| formula | symmetry | measured | theory | shear modulus [GPa] | E [GPa] | Poisson ratio | ρ [g/cm³] | bulk modulus −V(∂P/∂V) [GPa] | universal elastic anisotropy index |
|---|---|---|---|---|---|---|---|---|---|
| Ba$_{2}$MnPd$_{3}$As$_{4}$ | No. 115 | - | r2SCAN meta-GGA | 36.8 | 95.3 | 0.29 | 7.36 | 77.3 | 0.36 |
| NaAl(PO4)F | C2/c | density = 3.29 g/cm³ (lacroixite, monoclinic) | r2SCAN meta-GGA | 76.1 | 188 | 0.24 | 3.32 | 116 | 0.76 |